formula	symmetry	functional	mean distance from Ba to its 5 nearest neighbours [Å]
Ba3IrO6	No. 12	DFT-HSE06	2.672